Calculated properties

- SrPtZn(10-10) surface [No. 189], 12.5 Å film: r²SCAN+SOC workfunction 2.27 eV
- Cd3Zn3Se5Te [No. 8], neutral Se monovacancy (site 5 of 5), 36-atom cell, from the pure elements: DFT (PBEsol) energy of formation 2.40 eV
- U2Ir2Tl [P4/mbm]: PET-OMat-S (machine-learned potential) cell volume per atom 21.1 Å³/atom
- BaLaPd2As2 [No. 164], neutral Pd antisite on the As site, 24-atom cell: hybrid DFT (HSE06) electronic density of states near the Fermi level (within about 0.4 eV) 0.305 states/eV per atom
- Zr2Ta2MoC5 [Imm2]: HISS theoretical energy gap 0.00 eV
- MgCdZn2Se4(010) surface [No. 8], 4.1 Å film: hybrid DFT (HSE06) theoretical minimum direct band gap 3.351 eV
- Ti3Se4(010) surface [No. 12], 8.7 Å film: optPBE-vdW workfunction 4.60 eV
- L12 trinickel silicide: HISS electronic density of states near the Fermi level (within about 0.4 eV) 0.395 states/eV per atom
- kyanite (Al2SiO5) [No. 2], Al-site Ir (site 1 of 4), 1 in 8: DFT (r2SCAN) substitution energy E_sub 7.73 eV
- K3Cd3OCl8 [No. 1], far pair: DFT (r2SCAN) (remark: doubtful: it includes the strain energy of another functional's geometry) pairwise interaction energy ΔE_int (positive = repulsive) 0.231 eV
- Y3ScAl4(110) surface [No. 123], 12.4 Å film: mBEEF theoretical energy gap 0.00 eV
- Pb2HfZrO6 [No. 148]: DFT (LDA) direction-averaged hole mass mh (harmonic mean) 0.707 mₑ